DFT results

Formula	Symmetry	System	Method	Result
NaCa2LaTi4O12	P-42m	+1.6% biaxial strain in the (100) plane, other dimensions held	MACE-MPA-0 (machine-learned potential)	strain energy 7.707 meV/atom; average in-plane stress (tensile positive) 6.375 GPa
Mn3Co3Pt2	P-4m2	+1% uniaxial strain along [001], other dimensions held	PET-OMat-S (machine-learned potential)	strain energy 0.940 meV/atom; uniaxial stress (tension positive) 2.054 GPa
BiTeCl	P63mc	+1% biaxial strain in the (0001) plane	LDA	strain energy 0.833 meV/atom; average in-plane stress (tensile positive) 0.511 GPa
n = 3 Ruddlesden–Popper Sr₄Ti₃O₁₀	-	+1.6% [100] uniaxial strain	PET-OMat-S (machine-learned potential)	strain energy 2.213 meV/atom; uniaxial stress (tension positive) 3.384 GPa